We ran LDA on ZrW2Mo (P2/m) (at 10 GPa) and found that its calculated energy band gap is 0.00 eV.

We ran HSE06@PBE on a 2D sheet of antimony sulfide (uniaxially strained by +1.2% along a shortest lattice vector) and found that its ionization potential (IP) is 6.08 eV.